Calculated properties

[r2SCAN] interstitial O at the coincidence interface of B20 CoSi(001) with Ti-terminated TiN(111), one solute atom per 1.15 nm², matched at 6:15 surface cells, rotated by 0°, TiN strained by 1.5% and -2.4% (remark: not checked against measurements; an idealized interface, with no sites tried inside the TiN; may not be fully relaxed; the host has moments that may be an artifact; the interface was relaxed in a higher electronic state; the conductor would break within itself first): E_seg^FS, interstitial solute from bulk CoSi to the CoSi fracture surface (negative = bound) = -4.05 eV